Calculated properties

Task: estimate the DFT-r2SCAN result for D019 WCo<sub>3</sub>.
Answer: largest atomic moment 1.13 μB, magnetisation 0.00 T, size of the spin polarisation at Fermi level 0.00 % and lead of parallel spins over the best other order -24 meV per magnetic atom

Task: estimate the DFT-HSE06 result for AsTe3 (space group P-3).
Answer: theoretical least direct gap 0.43 eV and theoretical band gap with spin-orbit coupling 0.05 eV

Task: estimate the derived from HSE06, and from the study of doping limits (r2SCAN, against HSE06's band edges) result for InAl<sub>2</sub>P<sub>3</sub> (space group Cc, No. 9).
Answer: span between the two doping limits 2.90 eV

Q: What does r2SCAN+U give for SrTi<sub>16</sub>V<sub>7</sub>O<sub>40</sub> (space group P-1, No. 2) (remark: the magnetic order is undecided)?
A: The net magnetic moment is 0.05 μB/atom.